{"formula": "L12 SnPt₃", "case": "+1% biaxial strain in the (001) plane", "xc": "WC", "computed band gap [eV]": 0.0}
{"formula": "Fe2P-type Pd₂Ge", "case": "+3.6% shear strain between [0001] and [11-20]", "xc": "hybrid DFT (HSE06)", "computed band gap [eV]": 0.0}